| Crystal | Theory | Cl-B distance in the transition state (breaking bond) [Å] | Magnitude of the transition state's imaginary frequency (rigid slab) [cm-1] | Net Bader charge on the adsorbate in the transition state [e] | Zero-point correction to the forward barrier [eV] |
|---|---|---|---|---|---|
| dissociation of adsorbed BCl₃ into adsorbed BCl₂ and Cl on Co(0001) | rev-vdW-DF2 | 2.10 | 128 | -0.68 | -0.02 |